Computed values

compound & symmetry & method & V/N [Å^3/atom] \\
\hline
Ba$_{3}$Ca intermetallic & Pmm2 & DFT (LDA) & 49.2 \\